Calculated properties

With r2SCAN+rVV10, we obtain for one H2 molecule in a-Sc₂O₃ (at one cell's lowest site, centred 2.07 Å from the nearest atom of the undisturbed glass, closest contact H to O 1.84 Å, at rest) (remark: a learned potential made the glass; for the intact gas, which may also react with the glass) a harmonic wavenumber ν̃ of the highest-frequency guest mode in a rigid glass matrix of 4010 cm^-1, a harmonic wavenumber ν̃ of the 2nd highest guest mode in a rigid glass matrix of 1240 cm^-1, a 3rd highest harmonic eigenfrequency of the guest with the glass immobilised of 800 cm^-1, a 4th highest harmonic vibrational wavenumber of the guest in the rigid glass of 690 cm^-1, a 5th highest harmonic vibrational wavenumber of the guest in the rigid glass of 600 cm^-1 and a 6th highest harmonic vibrational wavenumber of the guest in the rigid glass of 560 cm^-1.

With r2SCAN+rVV10, we obtain for one Kr atom in amorphous Y2Si2O7 (at one cell's lowest site, centred 2.58 Å from the nearest atom of the undisturbed glass, closest contact Kr to O 2.79 Å, at rest) (remark: a learned potential made the glass) a harmonic wavenumber ν̃ of the highest-frequency guest mode in a rigid glass matrix of 140 cm^-1, a harmonic wavenumber ν̃ of the 2nd highest guest mode in a rigid glass matrix of 110 cm^-1 and a 3rd highest harmonic eigenfrequency of the guest with the glass immobilised of 70 cm^-1.